Calculated properties

Within ωB97M-V//ωB97X-D3(BJ), the gas-phase dissociative electron attachment e⁻ + ZrH(iPr)3 → ZrH(iPr)2 + iPr⁻ (remark: not checked against measurements) is found to have a thermochemical threshold energy at 0 K of 3.04 eV.
The reaction SiH2CH3* → SiH2* + CH3* (decomposition of an adsorbed fragment; the group's CH3 moves to a surface Ge atom that is two bonds from its site, and its Si atom bonds to a surface Ge atom that is two bonds from its site) at the two atoms of one dimer (Ge-SiH2CH3 and Ge-H) on (001)-(2×1) surface of Ge, clean away from the reaction site (2.56 nm² cell) was studied in r2SCAN+rVV10 (remark: not checked against measurements; a state with two lone dangling bonds may have a lower, spin-polarized form; the reference surface relaxed to a lower form), where its reaction energy equals 0.28 eV.
Within DFT-LDA, holmium-doped ZrO2 in the polar Pca2_1 phase, Ho on 6.25% of cation sites with compensating V_O on 1.56% of O sites (stress-free, one quasi-random Zr30Ho2O63 cell, uniform polarization reversal through the tetragonal structure) (remark: not checked against measurements) is found to have a switching barrier of 26.4 meV per formula unit, an energy of the reversed state relative to the start, with the dopants left in place of 12.4 meV per formula unit and a spontaneous polarization (half the charge switched along c) of 50.4 μC/cm².
Within DD-PBE0 on HSE06 geometries, a zinc substitutional on tin complexed with an oxygen vacancy defect in rutile SnO2 (charge +1, spin 1/2, about Cs symmetry, nucleus: Sn with 6 O at 2.02 to 2.15 Å, 2.15 Å from the atom with the most spin) is found to have a net spin on the atom (in its Voronoi cell) of -0.006 electrons.
an antipolar Pbca ZrO2 (001) slab in vacuum (6 cation layers) (indexed on a 10.1 × 5.3 × 5.1 Å cell, bare, doped with 1 La for Zr and 1 interstitial H per 53 Å² cell, dopants in the second cation layer) was studied in LDA on r2SCAN+rVV10 geometries (remark: the same calculation in r2SCAN+rVV10 missed its lab check; includes a rearrangement of a face with the dopants in the middle), where its segregation energy from the film's middle (negative if favorable) equals -0.721 eV per La.
The reaction HCl(g) → HCl(surface, split or whole) on initially bare amorphous HfO2 surface at an adsorbed HCl coverage of 10.0 nm⁻² (1.20 nm² cell) was studied in rev-vdW-DF2//r2SCAN+rVV10 (remark: not checked against measurements; a rebuilt layer, which a real surface needn't reach; one patch of a glass that a learned potential made), where its mean reaction energy (from 7.5 per nm² up to this coverage) equals -0.54 eV.
Within HSE06-D3(BJ) on r2SCAN+rVV10 geometries, an antiparallel bilayer of CdCl2 on GaSe midway between AbbA BaC and AbbA CbA stacking (sites lettered from the bottom, anions in capitals, strained to a common lattice) (remark: not checked against measurements) is found to have an electrostatic potential step (vacuum above minus below) of 53.7 mV.
Within transition-state theory on rev-vdW-DF2//r2SCAN+rVV10, the etch step (*N)2(*NH)SiH + HF(g) + HF(g) → (*N)2SiHF···*NH2 + HF(g) (HF adding across the Si-N back bond (to *NH), with a second HF as the proton's relay) on β-Si3N4(0001) with 6.0 Si-H and 6.0 NH per nm² (1.50 nm² cell) (remark: r2SCAN+rVV10 missed its lab check on barriers; the products lie above the transition state) is found to have a log10 of the rate constant of crossing the barrier in s⁻¹ (from the adsorbed state, 25 °C) of 1.9, a log10 of the rate constant of crossing the barrier in s⁻¹ (from the adsorbed state, 250 °C) of 6.1 and a log10 of the rate constant of crossing the barrier in s⁻¹ (from the adsorbed state, 600 °C) of 8.3.
a Si dangling bond back-bonded to three O atoms near the Si(001)/SiO2 interface, model 3 (3.6 Å into the amorphous SiO2 from interface 2, total charge 0, reaction: Si-H + NH3 → Si-NH2 + H2) was studied in RPBE (remark: one path at one site in one model; not checked against measurements), where its energy of the transition state relative to the neutral passivated site alone and NH3 in the gas equals 1.88 eV.
Within CCSD(T)//ωB97X-D3(BJ), the gas-phase dissociative electron attachment e⁻ + YCl3(NHMe2) → YCl2(NHMe2)⁻ + Cl (remark: not checked against measurements) is found to have a thermochemical threshold energy at 0 K of 4.85 eV.
Within HSE06 hybrid DFT, aluminum substituting for gallium together with added fluorine near the amorphous HfO2/amorphous InGaZnO4 interface (1.0 Å into the amorphous InGaZnO4 from interface 1) (remark: one site in one model; the passivant doesn't stay bonded at the defect; includes a wider rearrangement of the stack; not checked against measurements) is found to have a passivation reaction energy (negative if exothermic) exchanging atoms with F2 molecules (Fermi level at mid-gap of amorphous InGaZnO4) of -2.37 eV and a passivation reaction energy (negative if exothermic) from HF, releasing 1/2 H2 (Fermi level at mid-gap of amorphous InGaZnO4) of 0.54 eV.
Within r2SCAN on HSE06 geometries, a cadmium substitutional on silicon in zinc blende SiGe (an ordered alloy, charge 0, spin 1, about C3v symmetry, nucleus: Si with 4 Ge at 2.40 Å, 5.96 Å from the atom with the most spin, mean of 6 alike) (remark: the ground state is unsure; probably depends on the cell's size) is found to have a net spin on the atom (in its Voronoi cell) of 0.018 electrons.
Within r2SCAN meta-GGA, a magnesium substitutional on gallium complexed with the hydrogen interstitial in 3C-GaP (charge 0, Cs symmetry, local vibrational mode: the 4th highest of 6, mainly a stretch of P-Mg) (remark: the cell may be too small) is found to have a harmonic wavenumber of 455 cm-1 and a harmonic wavenumber (²⁶Mg in place of ²⁴Mg at the defect's Mg) of 447 cm-1.
Within G₀W₀@r2SCAN + r2SCAN relaxation energies, a gold substitutional on silicon in hafnon (HfSiO4) (remark: spin-orbit coupling matters here, and is left out; less sure for a partly filled d or f shell; the host's gap may be too narrow; not converged with the cell's size; not checked against measurements) is found to have a transition level above valence band (+1/0) of 1.59 eV, a transition level above valence band (0/-1) of 2.49 eV, a transition level above valence band (-1/-2) of 3.86 eV and a transition level above valence band (-2/-3) of 4.57 eV.
Ge on Zr's site next to Si on Zr's site in monoclinic ZrO2 [P21/c] (charge -1, spin 1/2, about C1 symmetry, nucleus: Zr with 7 O at 2.05 to 2.27 Å, 3.64 Å from the atom with the most spin) was studied in HSE06 hybrid DFT (remark: this charge is never the stable one; the isotropic part is numerically unsure by about 3 MHz; the isotropic part lacks core polarization), where its isotropic ⁹¹Zr hyperfine coupling a equals -5.30 MHz.
An ordered monolayer of the alkyne C14H26 (R-C≡CH → RCC* + ½ H2, R = dodecyl) on clean RuAl(110) surface (3.19 molecules per nm², 2 per cell) was studied in r2SCAN+rVV10 on rev-vdW-DF2 geometries (remark: this kind of calculation missed its lab check; r2SCAN+rVV10's magnetism here may be an artefact; such changes were mostly too negative), where its change in work function on coating equals -1.10 eV.
Within HSE06 hybrid DFT, a silver substitutional on aluminum in GaAl7N8 [Cm] (an ordered alloy, on the 2a site with 4 N neighbours at a mean 1.90 Å) (remark: less sure for a partly filled d or f shell; the host's gap may be too narrow) is found to have a transition level above valence band (+1/0) of 0.88 eV, a transition level below conduction band (+1/0) of 4.35 eV, a transition level above valence band (0/-1) of 1.62 eV, a transition level below conduction band (0/-1) of 3.61 eV, a transition level above valence band (-1/-2) of 2.41 eV and a transition level below conduction band (-1/-2) of 2.82 eV.
Within DD-PBE0 on HSE06 geometries, a silicon substitutional on aluminum complexed with an yttrium substitutional on aluminum in wurtzite AlN [P6_3mc] (charge 0, spin 1/2, about C1 symmetry, nucleus: Al with 4 N at 1.87 to 1.90 Å, 3.13 Å from the atom with the most spin) (remark: the isotropic part lacks core polarization) is found to have an isotropic ²⁷Al hyperfine coupling a of 34.1 MHz and an axial ²⁷Al hyperfine coupling b (A∥ = a + 2b) of 1.85 MHz.
Mg on B's site next to interstitial H in BN [F-43m] (in its lowest form at each charge) was studied in DD-r2SCAN (remark: not checked against measurements), where its lowest principal value of the elastic dipole (positive if it expands the crystal) (charge 0) equals 27.0 eV, its middle principal value of the elastic dipole (positive if it expands the crystal) (charge 0) equals 33.0 eV and its highest principal value of the elastic dipole (positive if it expands the crystal) (charge 0) equals 33.0 eV.
Within r2SCAN molecular dynamics, one impact of a neutral 50 eV Ar atom on Mo(110) without adsorbates (incident at 75° from the normal, on a line that passes 1.83 Å from Mo at the top and 1.43 Å from Mo at the top, slab at 0 K, depths below the host's highest atom, negative above it) (remark: one trajectory, not a mean) is found to have a kinetic energy of the slab (at 153.8 fs) of 0.38 eV and a kinetic energy of the slab (at 199 fs) of 0.67 eV.
diffusion of the pair of substitutional Al and a vacancy on Ta sites along the Σ13 (31-40) twin boundary in WC-type TaN was studied in DFT (PBEsol) (remark: not checked against measurements), where its migration barrier (along [0001]) equals 2.74 eV and its migration barrier (along [5-720]) equals 4.68 eV.
the reaction H2O* → OH* + H* on Ru(10-15) precovered with 1.8 acac per nm² (1.69 nm² cell, acac: acetylacetonate) was studied in r2SCAN+rVV10//rev-vdW-DF2 (remark: the same calculation in rev-vdW-DF2 missed its lab check on clean surfaces' barriers; any barrier to entering the layer is left out), where its energy of the transition state relative to the gas-phase reactant equals -0.24 eV.
Within r2SCAN meta-GGA, a free-standing 0.75 nm diameter [100] nanowire of Os2Al3 [I4/mmm] (10 atoms per repeat, as Al6Os4) is found to have a share of the bulk's bonds lost in the ideal cut (bonds of up to 3.2 Å) of 34 % and a share of undercoordinated atoms in the ideal cut of 90 %.
Within r2SCAN+rVV10 with HSE06 band edges, a boron substitutional on selenium in antimonselite (Sb2Se3) (on the 4c site with 5 Sb neighbours at a mean 3.00 Å, with the pure elements as reservoirs) (remark: not checked against measurements) is found to have a formation energy with Fermi level in mid gap of 2.02 eV and a most stable charge with Fermi level in mid gap of 3 e.